| Compound | Symmetry | Case | Method | Remark | Result | measured |
|---|---|---|---|---|---|---|
| Pb2Sn4S3Se3 | P2/m | (110) surface, 7.2 Å film | DFT (LDA) | - | electron affinity χ 4.66 eV | - |
| K2SO3 | P-3m1 | potassium-site radium (RaK) (site 3 of 3), on 1 of 12 sublattice sites | DFT (r2SCAN) | - | a-axis length 5.964 Å; c 6.971 Å; average distance from the dopant site to its 17 nearest neighbors 3.343 Å; volume change per atom 0.879 % | - |
| Sr2CoWO6 | I4/m | - | HISS | not the ground state | calculated band gap 3.50 eV | - |
| WCoPt2 | I4/mmm | (100) surface, 7.5 Å film | DFT (LDA) | - | calculated band gap 0.00 eV | - |
| MgSn5Te6 | C2/m | - | PET-OMAD-S (machine-learned potential) | - | shear modulus (VRH average) 21.98 GPa; Hill-averaged Young's modulus 55.44 GPa; Poisson's ratio from the Hill-averaged bulk and shear moduli 0.261; longitudinal sound speed in the polycrystalline material 3.274 km s⁻¹; transverse elastic wave velocity in the polycrystal 1.862 km s⁻¹; elastic-constant Debye temperature TD 197.9 K | - |
| A-type Y2O3 (10-11) surface | P-3m1 | d_slab = 16.6 Å | hybrid DFT (HSE06) | - | calculated minimum direct energy gap 1.434 eV | bulk Y2O3 (Ia-3): band gap 5.6 eV (approximate) |
| RhTeS2 (11-20) surface | R-3m | d_slab = 3.5 Å | SevenNet-l3i5 (machine-learned potential) | - | surface energy σ 0.30 J/m2 | - |
| VFe4AlSi2 | R-3m | - | WC | doubtful: it includes the strain energy of another functional's geometry | heat of formation -0.56 eV atom⁻¹ | - |
| YbHg2 | - | (11-20)-oriented slab, t ≈ 10 Å, outermost Hg atoms replaced with Mg | hybrid DFT (HSE06) | - | E_vac − EF 3.73 eV | - |
| low-temperature orthorhombic La2CuO4 | - | copper-site manganese (MnCu), on 1 of 4 sublattice sites | DFT (r2SCAN) | - | spin polarization near EF 71.08 %; net spin magnetisation per cell 4 μ_B; maximum local spin moment 3.567 μ_B | - |
| Mg2Ga2Al3 (010) surface | C2/m | d_slab = 10.1 Å | DFT (PBEsol) | doubtful | DOS near EF (about ±0.2 eV) 0.416 states/eV per atom | - |
| Y3Sc2InN6 | Cm | nitrogen-site phosphorus (PN) (next to 2 In, 3 Sc and 1 Y), on 1 of 12 sublattice sites | MN12-SX | - | calculated widest gap in the density of states around EF 1.561 eV; calculated E_gap (HOMO-LUMO) 1.561 eV | - |